Calculated properties

With HSE06 hybrid DFT, we obtain for Br₄Cl₂HfTl₂ (space group C2/m) a computed lowest direct bandgap of 4.26 eV, a computed band gap with SOC of 4.00 eV and a computed smallest direct gap including spin–orbit coupling (SOC) of 4.00 eV. With r2SCAN meta-GGA, we obtain for intermetallic LiPt (space group P6̄m2) a reflectance (λ = 450 nm) of 53 %, a reflectance (λ = 550 nm) of 58 %, a reflectance (λ = 633 nm) of 60 % and a reflectance (λ = 650 nm) of 60 %. Calculations on intermetallic Pd₉AuAl₂ (space group P4/mmm) with r2SCAN meta-GGA yield an ε1 at 633 nm of -9.9 and an imaginary part of the dielectric constant at a wavelength of 633 nm of 19. With r²SCAN+rVV10, we obtain for InCl (indium chloride) (space group Cmcm) a shear modulus μ of 8.9 GPa, a Young's modulus (Y) of 23.3 GPa, a Poisson's ratio of 0.31, a theoretical density of 4.44 g/cm^3, a modulus of hydrostatic compression of 20.2 GPa and a universal elastic anisotropy index of 2.0. Experimentally, InCl (Cmcm) has a density of 4.18 g/cm³ (red form). With r²SCAN+rVV10, we obtain for K₂PmDySe₄ (potassium promethium dysprosium selenide) (space group P2/m) a hole effective mass along the a axis of 0.53 m₀, a hole effective mass along b of 0.53 m₀ and a mh* (⊥ ab plane) of 2.8 m₀. With r2SCAN meta-GGA, we obtain for intermetallic Ba₂ZnSn₂ (space group C2/m) (remark: metallic, and in good metals electrons carry most of the heat) a B/G ratio of 1.48, a speed of longitudinal sound waves of 3.36 km/s, a shear wave velocity of 2.00 km/s, an average sound velocity of 2.22 km/s, a Debye temperature of 205 K and a minimum lattice thermal conductivity of 0.40 W/mK. Calculations on Bi₂MgS₄ (bismuth magnesium sulfide) (space group Fd3̄m) with r²SCAN shifted to the HSE06 gap + SOC yield a direct-transition absorption coefficient α(589 nm) of 0.00 per μm and an ideal solar cell efficiency for a 0.5 μm thick absorber with direct absorption only of 11.6 %. Calculations on Nd₂CoMnO₆ (neodymium cobalt manganese oxide) (space group P2₁/c) with r²SCAN+U yield an opposite-spin valence band edge below the VBM of 0.04 eV and an opposite-spin conduction band edge above the CBM of 0.90 eV. Calculations on intermetallic Ca₂LaMg₂ (space group Cmcm) with r2SCAN meta-GGA yield a Ca 3d partial density of states at the Fermi level per eV per Ca atom of 0.63, a La 5d partial density of states at the Fermi level per eV per La atom of 1.31 and a La 4f partial density of states at the Fermi level per eV per La atom of 0.12. Calculations on AsLuSe (space group Pnma) with r2SCAN meta-GGA yield a wavelength of the dip in reflectivity of 420 nm and a reflectivity at the dip of 29 %. Calculations on PSc₄SiTe₂ (space group P2/m) with r2SCAN meta-GGA yield a C44 of 60.6 GPa, a C55 of 60.3 GPa, a C66 of 52.9 GPa, a C15 of -15.0 GPa, a C25 of 15.1 GPa and a C35 of 0.0 GPa. With r2SCAN meta-GGA, we obtain for intermetallic EuLuPd₂ (space group P4/mmm) an absorption cross section per unit volume of a small sphere in water from 400 to 700 nm of 30 μm²/μm³ and an absorption cross section per unit volume of a small sphere in water from 700 to 1350 nm of 6.2 μm²/μm³. Calculations on intermetallic CaCuAu (space group P6̄m2) with r2SCAN meta-GGA yield a wavelength of the dip in reflectivity of 500 nm and a reflectivity at the dip of 45 %. With r2SCAN meta-GGA, we obtain for intermetallic HfRh₂Al₅ (space group I4/mmm) a Rh–Al nearest-neighbor distance of 2.47 Å and a Hf–Al nearest-neighbor distance of 2.87 Å. Calculations on SrPt₂SnGe (strontium platinum tin germanide) (space group P4/nmm) with r2SCAN meta-GGA yield an ε1 at 633 nm of -8.6 and an imaginary part of the dielectric constant at a wavelength of 633 nm of 16. With r2SCAN meta-GGA, we obtain for intermetallic Mg₂NiRh (space group P4/mmm) a Mg–Ni nearest-neighbor distance of 2.64 Å and a Mg–Rh nearest-neighbor distance of 2.65 Å. Calculations on La₂Pd₃Si₃ (lanthanum palladium silicide) (space group Pmmn) with r2SCAN meta-GGA yield a C44 of 47.6 GPa, a C55 of 47.7 GPa and a C66 of 41.2 GPa. Calculations on AsHf₃N (space group Cmcm) with r2SCAN meta-GGA yield a reflectance (λ = 450 nm) of 48 %, a reflectance (λ = 550 nm) of 52 %, a reflectance (λ = 633 nm) of 55 % and a reflectance (λ = 650 nm) of 56 %. With r2SCAN meta-GGA, we obtain for Sc₂SnO (scandium tin oxide) (space group Pnma) an average Sc Bader charge of 1.61 e, an average Sn Bader charge of -1.81 e and an average O Bader charge of -1.41 e. With r2SCAN meta-GGA, we obtain for NaBaIrF6 (space group P312) a mh* along c of 36 m₀. Calculations on K3Sc3MoO8 (space group C2/m) with r²SCAN+U yield a total magnetic moment per atom of 0.00 μ_B/atom. Calculations on Ni3Zn2As (space group R-3m) with r2SCAN meta-GGA yield an Im ε_inter at ħω = 3 eV of 12 and an Im ε_inter at ħω = 5 eV of 10. With r2SCAN meta-GGA, we obtain for intermetallic V₈Cr (space group I4/mmm) a formation enthalpy of 0.01 eV per atom. With r²SCAN+U, we obtain for NaMnBrF2 (space group P21/m) a hole effective mass along b of 10 m₀, a valence-band hole effective mass at an angle of 3° to the reciprocal axis c* of 17 m₀ and a m* of holes at 3° from the a-axis of 30 m₀.